Formula	Space group	System	Theory	Lowest q = 0 optical phonon frequency ν_opt (minus sign if imaginary) [cm^-1]
MgHgZnTe3	P3m1	-	PET-OMAD-S (machine-learned potential)	18.78
ordered GaTe0.5Se0.5	P-6m2	at 1 GPa	PET-MAD-S 1.6+D3(BJ) (machine-learned potential)	22.98